In2Ga5AlSe8 [P3m1] | r2SCAN+D3(BJ) | lattice constant a 3.815 angstrom | cell length c 32.73 angstrom
Mo2S2SeTe [P3m1] | HSE06 | calculated E_LUMO − E_HOMO 0.124 eV
MoTaSe2Te2 [P3m1], I incorporated on the Te sublattice (I(Te)) (next to 3 Ta), on 1 of 8 sublattice sites | rev-vdW-DF2 | N(E) within ~0.4 eV of E_F 0.292 states/eV per atom
A15 GaNb3 [Pm-3n] | BLYP (remark: doubtful: it includes the strain energy of another functional's geometry) | enthalpy of formation -0.09 eV atom⁻¹
Zn2HgCd2Te5 [Cm] | MACE-MPA-0 (machine-learned potential) | bulk modulus B_0 38 GPa
CaPd2As2 [I4/mmm], (100) surface, 4.3 Å film | r2SCAN+rVV10 | electron work function 4.24 eV
aluminium trichloride (AlCl3) [C2/m], nanosheet, 2 monolayers | HSE06 | calculated minimum direct energy gap 6.842 eV
AlGaY2N4 [Cm], (010) surface plane, 3.5 Å thin film | HSE06@PBE | conduction band minimum below the vacuum level 1.82 eV
TiZrBa2O6 [P4mm], Hf incorporated on the Ti sublattice (Hf(Ti)), on 1 of 4 sublattice sites | PBEsol (remark: doubtful) | substitutional energy -1.18 eV
Al8YTb [Imm2] | PET-OMat-S (machine-learned potential) | Voigt–Reuss–Hill shear modulus 47.14 GPa | Young's modulus E in the Hill approximation 116.9 GPa | frequency of the highest optical mode at Γ in the computed cell 359.0 cm⁻¹ | energy relative to the composition-weighted average of TbAl4 and YAl4 in their Imma forms -0.007 meV atom⁻¹
Si2CN4 [Aea2], (100) surface plane, 13.8 Å thin film | PBE | conduction band minimum below the vacuum level 2.83 eV
In4P3Sb [P-43m], neutral In vacancy, 32-atom cell | r2SCAN | average outward relaxation of the first-neighbor shell around the defect -0.639 angstrom | largest displacement of a host atom 2.285 angstrom
BaHfO2 [R3m], (11-20) surface, 3.7 Å film | PBEsol | electron work function 2.29 eV
GeSiO4 [Cmmm] | PBEsol | lattice constant a 6.064 angstrom | unit-cell edge length b 6.130 angstrom | cell length c 2.782 angstrom
Li2AgAlN2 [Pmn21], neutral Ag vacancy, 24-atom cell | PBE (remark: doubtful) | net spin magnetization integrated over the cell 0.499 μB | largest atomic spin magnetic moment 0.106 μB
thallium bismuth diselenide (TlBiSe2) [R-3m], neutral Bi antisite on the Tl site (Bi(Tl)), 28-atom cell, chemical potentials of the pure elements | PBEsol (remark: doubtful) | E_form 0.57 eV
metallic silver (Ag), Fe on a lattice site (Fe(Ag)), on 1 of 27 sublattice sites | PBE (remark: doubtful) | N(E) within ~0.4 eV of E_F 0.390 states/eV per atom
B2 NiAl [Pm-3m] | LDA | N(E) within ~0.2 eV of E_F 0.425 states/eV per atom | mean Fermi velocity ⟨v_F⟩ 7.254 10⁵ m/s
Al2Li3 [R-3m] | rev-vdW-DF2 | calculated band-gap energy 0.00 eV
Ni3Pt2Fe3 [P-4m2] | PBE | N(E) within ~0.4 eV of E_F 0.974 states/eV per atom | DOS spin polarization near E_F -51.43 % | largest atomic spin magnetic moment 2.890 μB
Si2CGe [R3m], B incorporated on the C sublattice (B(C)), on 1 of 7 sublattice sites | PBE | lattice constant a 3.468 angstrom | cell length c 17.96 angstrom | mean dopant-site bond length (CN = 4) 2.083 angstrom | relative variation of the volume per atom 1.141 %
Mo3WS8 [P-6m2] | PBE+D3(BJ) | elastic modulus C13 11.03 GPa | elastic modulus C33 64.62 GPa | elastic modulus C44 21.03 GPa
In2Sc3N5, thin film exposing the (100) face, thickness ≈ 9 Å, indexed as {211} in the underlying cubic cell, Ga substituted for the outermost Sc | PBEsol | ionization energy 4.67 eV
Ga2NP [P3m1] | MACE-MPA-0 (machine-learned potential) | volume 16.1 A^3/atom